DFT results

formula  space group  system  functional  remark  result
Mo4Se3Te5  Cm, no. 8  neutral V_Mo (site 4 of 4), 24-atom supercell, referenced to the pure elements  rVV10  -  defect formation energy 3.48 eV
PbSiGe2  P3m1, no. 156  -  r2SCAN+SOC  -  DOS near E_F (about ±0.4 eV) 0.117 states/eV per atom
VMoN2  P-3m1  -  r²SCAN  -  unit cell dimension a 2.805 Å; lattice parameter c 5.469 Å
Ni2SeS  P-6m2, no. 187  (11-20)-oriented surface, 3.6 Å thick film  GGA-PBE  -  average nearest-neighbor distance ⟨d_NN⟩ 2.255 Å; film thickness (nucleus to nucleus) 2.453 Å; shortest nearest-neighbor distance 2.210 Å
CdI2-type palladium ditelluride  -  Mo_Pd, -1% equibiaxial strain parallel to (0001), Mo doping level 25%  GGA-PBEsol  -  unit cell dimension a 3.998 Å; lattice parameter c 5.316 Å; avg. dopant–NN distance (6 neighbors) 2.690 Å; relative change in volume per atom 3.525 %
VPtNi  Imm2, no. 44  (010)-oriented surface, 7.3 Å thick film  RPBE  -  DOS near E_F (about ±0.2 eV) 1.296 states/eV per atom
MnPdAs  P31m, no. 157  neutral V_As (next to 3 Mn and 6 Pd), 27-atom supercell, referenced to the pure elements  SevenNet-l3i5 (machine-learned potential)  -  defect formation energy -0.01 eV
rock-salt indium nitride  Fm-3m, no. 225  (110)-oriented surface, 8.2 Å thick film  GGA-PBEsol  -  work function φ 4.51 eV
HfSnO4  Cmmm, no. 65  -  GGA-PBE  -  calculated min. direct gap 1.988 eV
V2MoO8  -  sheet  r²SCAN  doubtful  ionization potential (IP) 8.74 eV
hcp rhenium  -  (11-20)-oriented surface, 6.9 Å thick film  PET-OMAD-S (machine-learned potential)  -  surface energy γ 3.51 J/m2
Bi2Sb2S3TeSe2  Pm  -  PBE+D3(BJ)  -  formation energy referenced to the Cm phases of Bi2Sb2S3Se3 and Bi2Sb2S3Te3 13.81 meV/atom
Pd2Ni3  C2/m  -  DFT-LDA  -  V/N 11.8 Å³/atom
Sc4Ir7Si6  Im-3m, no. 229  Ti_Sc, substitution level 1/8  r²SCAN  -  unit cell dimension a 8.005 Å; avg. dopant–NN distance (12 neighbors) 2.829 Å; relative change in volume per atom -0.698 %
Na4Cl3Br  Immm  neutral Br vacancy, under -0.75% of biaxial strain in the (100) plane, 32-atom cell  r2SCAN+rVV10  -  calculated largest gap near E_F 3.804 eV; calculated HOMO-LUMO gap 0.385 eV
HfZrTaSe6  Cm, no. 8  sheet, 1-layer  PBE+D3(BJ)  -  work function φ 4.93 eV